{"formula": "La2Fe2I", "sg": "P63/mmc", "case": "(10-14) slab, Fe2I-terminated, with 2 La beneath", "xc": "r2SCAN+rVV10", "work function [eV]": 3.15}
{"formula": "CaAuGa", "sg": "Pnma", "case": "(101) slab, Ca2Au-terminated, with Ga beneath", "xc": "r2SCAN", "work function [eV]": 2.96}
{"formula": "ErCuSn", "sg": "P63/mmc", "case": "(11-21) slab, CuSn-terminated, with Er beneath", "xc": "r2SCAN", "work function [eV]": 4.31}
{"formula": "La2In", "sg": "P-6m2", "case": "(10-10) slab, LaIn-terminated, with LaIn beneath", "xc": "r2SCAN", "work function [eV]": 2.90}
{"formula": "Ba3YIr2O9", "sg": "P63/mmc", "case": "(10-11) slab, BaO-terminated, with Ba2O6 beneath", "xc": "r2SCAN", "work function [eV]": 2.95}
{"formula": "Mg4Al", "sg": "Immm", "case": "(011) surface, ending in Mg over Mg and Al", "xc": "r2SCAN", "work function [eV]": 3.52}
{"formula": "B20 MnSi", "case": "(111) slab, terminated by half a plane of Si, with 3 Mn beneath", "xc": "r2SCAN", "work function [eV]": 4.31}
{"formula": "D03-ordered Fe3Co", "case": "(111) slab, Fe-terminated, with Co beneath", "xc": "r2SCAN", "work function [eV]": 4.09}
{"formula": "Hf6N5", "sg": "C2/m", "case": "(10-1) slab, Hf6N5-terminated, with Hf6N5 beneath", "xc": "r2SCAN", "work function [eV]": 2.70}
{"formula": "CaIr2O6", "sg": "Pnma", "case": "(010) surface, ending in half a plane of CaO2 over O", "xc": "r2SCAN", "work function [eV]": 4.73}
{"formula": "Ba7Bi3O2", "sg": "I4/mmm", "case": "(101) slab, Ba-terminated, with Bi beneath", "xc": "r2SCAN+rVV10", "work function [eV]": 1.99}
{"formula": "CdInSbS", "sg": "R3m", "case": "(0001) slab, Sb-terminated, with In beneath", "xc": "r2SCAN+rVV10", "work function [eV]": 5.72}
{"formula": "Cr4AlB6", "sg": "Cmmm", "case": "(001) slab, AlB6-terminated, with 4 Cr beneath", "xc": "r2SCAN", "work function [eV]": 5.29}
{"formula": "Ta2V3Si", "sg": "P63/mmc", "case": "(11-20) slab, terminated by half a plane of V, with Ta2VSi beneath", "xc": "r2SCAN", "work function [eV]": 3.72}
{"formula": "Ca5MgZn2", "sg": "I4/mcm", "case": "(101) slab, terminated by half a plane of Ca, with Ca and Zn beneath", "xc": "r2SCAN", "work function [eV]": 2.73}
{"formula": "ScCu4In", "sg": "F-43m", "case": "(111) slab, terminated by 3 Cu, with In beneath", "xc": "r2SCAN", "work function [eV]": 4.33}
{"formula": "Mg3Au", "sg": "P63/mmc", "case": "(10-10) slab, terminated by 2 Mg, with Mg2Au beneath", "xc": "r2SCAN", "work function [eV]": 3.45}
{"formula": "NbO2", "sg": "C2/m", "case": "(001) surface, ending in NbO3 over Nb", "xc": "r2SCAN", "work function [eV]": 2.50}
{"formula": "AgCu2SbTe4", "sg": "I-42m", "case": "(101) slab, Ag-terminated, with Te beneath", "xc": "r2SCAN+rVV10", "work function [eV]": 4.38}
{"formula": "Ca2MgRh4Ge3", "sg": "P-4m2", "case": "(001) slab, terminated by half a plane of Ca, with Ge beneath", "xc": "r2SCAN", "work function [eV]": 2.64}
{"formula": "Heusler LuPd2In", "case": "(100) slab, terminated by half a plane of Pd, with LuIn beneath", "xc": "r2SCAN", "work function [eV]": 4.22}
{"formula": "URhIn", "sg": "P-62m", "case": "(11-21) slab, terminated by half a plane of RhIn, with 2 Rh beneath", "xc": "r2SCAN", "work function [eV]": 3.73}
{"formula": "HfCo2Si2", "sg": "I4/mmm", "case": "(103) slab, Co-terminated, with Si beneath", "xc": "r2SCAN", "work function [eV]": 4.55}
{"formula": "BaSrNi4Ge2", "sg": "P-6m2", "case": "(10-10) slab, terminated by half a plane of BaNi2, with SrNi2 beneath", "xc": "r2SCAN", "work function [eV]": 2.85}
{"formula": "La6SiP2Se3", "sg": "C2/m", "case": "(001) slab, P-terminated, with La, Se, La and P beneath", "xc": "r2SCAN+rVV10", "work function [eV]": 4.20}
{"formula": "Ba3AlO5", "sg": "I4/mcm", "case": "(101) slab, O-terminated, with Ba beneath", "xc": "r2SCAN", "work function [eV]": 3.97}
{"formula": "Y6P5Se", "sg": "C2/m", "case": "(010) slab, Y2PSe-terminated, with Y2P2 beneath", "xc": "r2SCAN", "work function [eV]": 3.09}
{"formula": "Nb4FeSi", "sg": "P4/mcc", "case": "(100) slab, terminated by half a plane of Si, with Nb beneath", "xc": "r2SCAN", "work function [eV]": 4.16}
{"formula": "ZrCuSi2", "sg": "P4/nmm", "case": "(001) slab, Si-terminated, with Zr beneath", "xc": "r2SCAN", "work function [eV]": 4.08}
{"formula": "CaCuAuSi2", "sg": "I-4m2", "case": "(001) slab, terminated by half a plane of Ca, with Si beneath", "xc": "r2SCAN", "work function [eV]": 2.70}
{"formula": "CaCr2Al10", "sg": "P4/nmm", "case": "(100) slab, terminated by 4 Al, with 4 Al and CrAl beneath", "xc": "r2SCAN", "work function [eV]": 4.15}
{"formula": "ZrV6P4", "sg": "P-6m2", "case": "(20-21) slab, VP-terminated, with 3 V beneath", "xc": "r2SCAN", "work function [eV]": 3.94}